Computed values

A Ga atom (with a share of the trapped electrons; neighbours O at 1.80 and 1.89 Å; nearest metal Ga at 2.46 Å; 3.21 Å from the defect) at interstitial H (charge -1; as a hydroxyl; nearest metals Zn at 2.4 Å, Ga at 2.5 Å, In at 2.5 Å, In at 2.8 Å and Ga at 3.2 Å) in underdense amorphous InGaZnO4 of density 5.53 g/cm³ was studied in HSE06 ΔSCF on r2SCAN geometries (remark: not checked against measurements; a learned potential made the glass; metals trap two of the electrons, and in HSE06 such forms are almost never as stable as charge +1; includes a lasting rearrangement of the glass; without the cell's charged background, about 0.2 eV higher per unit of positive charge), where its Ga 2p BE shift vs. mean Ga BE of the defect-free film equals 0.05 eV.